{"compound": "scandium hafnium zirconium nitride Sc2Hf5ZrN2", "space_group": "Amm2", "system": "-0.75% biaxial strain in the (100) plane", "method": "GGA-PBE", "volume [Å³ per atom]": 18}
{"compound": "half-Heusler TaFeSb", "space_group": "F-43m", "method": "PBE+U", "volume [Å³ per atom]": 17}
{"compound": "Cr-Fe-Cu-Ga compound CrFeCuGa", "space_group": "P4mm", "system": "at 12 GPa", "method": "GGA-PBE", "volume [Å³ per atom]": 12}
{"compound": "hafnium cobalt nickel silicide HfCoNiSi2", "space_group": "I-4m2", "system": "+1.5% biaxial strain in the (100) plane", "method": "GGA-PBEsol", "volume [Å³ per atom]": 13}